Crystal & Space group & System & Theory & Remark & Result \\
\hline
cubic Eu-Hg compound EuHg(100) surface & No. 221 & terminated by Eu over Hg & r²SCAN & - & work function Φ 2.86 eV \\
tetragonal Zr-Pt-Ga-Bi compound Zr$_2$Pt$_2$GaBi(101) surface & No. 122 & terminated by Pt over ZrBi and, on the other side, terminated by ZrBi over Pt & r²SCAN & - & mean surface energy γ 1.61 J/m²; occupied surface-state energy relative to the VBM 0.27 eV; bulk CBM minus lowest unoccupied surface-state energy 0.54 eV; mean direction-averaged surface stress (tensile positive) 1.9 N/m \\
YZnSn2 & P4/nmm & (001) surface, ending in 2 Sn over Y & r²SCAN & - & work function Φ 4.66 eV \\
tetragonal perovskite lead titanium oxide & - & V$_\text{O}$ center, on the 1b lattice site at 0.5, 0.5, 0.84 & r2SCAN with HSE06 band edges & further charges may be stable & ε(2+/0) − E$_v$ 2.43 eV; E$_c$ − ε(2+/0) 0.63 eV \\
CoAs2 & P21/c & (100) surface, ending in As over Co, from the bulk band edges & HSE06 & - & ionization potential 5.36 eV \\
hexagonal dilithium peroxide & No. 189 & N$_\text{O}$ center, on the 2e position, fractional coordinates 0, 0, 0.31 & r2SCAN with HSE06 band edges & - & ε(+/0) − E$_v$ 0.97 eV; E$_c$ − ε(+/0) 3.26 eV; ε(0/-) − E$_v$ 2.00 eV; E$_c$ − ε(0/-) 2.23 eV \\
trigonal Hf$_2$(CN$_2$)N$_2$ & No. 164 & Si$_\text{N}$ center, 2c site at fractional coordinates (0, 0, 0.15), chemical potentials from the compound's predicted decomposition products & r2SCAN with HSE06 band edges & further charges may be stable & formation energy ΔE$_f$ with the Fermi level at the center of the bandgap 7.20 eV \\
Sr2Bi2O2Se3 & C2/m & Se vacancy, site 4i at 0.37 0 0.29 & r2SCAN with HSE06 band edges & further charges may be stable & no-phonon line energy for electron trapping by the defect in charge state +2 0.86 eV; Franck–Condon relaxation energy on electron trapping by the +2 charge state 0.36 eV; average phonon energy for electron capture in charge state +2 21 meV; HR factor S, lower limit (e⁻ capture, charge state +2) 17.1; classical barrier for nonradiative electron capture in the +2 charge state 0.17 eV; PL peak position for radiative electron capture by the +2 charge state 0.50 eV \\
monoclinic Na$_2$Sb$_4$O$_7$ & No. 15 & N$_\text{O}$ center, Wyck. 8f, x/a = 0.21, y/b = 0.32, z/c = 0.04 & HSE06 & - & ε(2+/+) − E$_v$ 0.82 eV; E$_c$ − ε(2+/+) 3.22 eV; ε(+/0) − E$_v$ 1.12 eV; E$_c$ − ε(+/0) 2.92 eV; ε(0/-) − E$_v$ 1.13 eV; E$_c$ − ε(0/-) 2.91 eV \\
hexagonal Ca-Pd-Al compound CaPd$_2$Al$_3$(11-20) surface & No. 191 & terminated by 2 Al over Al & r²SCAN & - & work function Φ 4.30 eV \\
monoclinic Ba$_3$As$_2$P$_4$O$_{16}$ & No. 15 & K$_\text{Ba}$ center, Wyck. 8f, x/a = 0.21, y/b = 0.07, z/c = 0.77 & DD-RSH-CAM & further charges may be stable & ε(0/-) − E$_v$ 2.03 eV; E$_c$ − ε(0/-) 6.36 eV \\
Y5Mg13Cu5 & Cmcm & (001) surface, ending in half a plane of Mg over Mg and Mg & r²SCAN & - & surface energy 0.94 J/m² \\
monoclinic lithium strontium iridium oxide (LiSr$_3$IrO$_6$) & No. 15 & (010)-oriented surface, terminated by 2 Sr over 2 O, from the bulk band edges & r²SCAN & - & conduction band minimum below the vacuum level 2.11 eV \\
wurtzite zinc(II) oxide & - & Pt$_\text{i}$ migration, net charge 0 & r²SCAN & this method missed its lab check & migration energy barrier E$_m$ within the (0 0 1) plane 1.29 eV \\
tetragonal barium niobium oxide (BaNb$_7$O$_9$) & No. 123 & dilute Sc dopant & r²SCAN & it replaces Nb; with a chemical potential of -0.13 eV for the replaced atom & solution energy referenced to the solute's elemental chemical potential -2.17 eV \\
triclinic CuC$_5$N$_2$H$_5$I(011) surface & No. 2 & terminated by H over H and H, from the bulk band edges & r2SCAN+rVV10 & - & ionization potential 4.49 eV \\